DFT results

crystal; space group; theory; mean electron effective mass [m_e]
rhombohedral Na₃CrH₆; R3̄; GGA-PBEsol; 0.96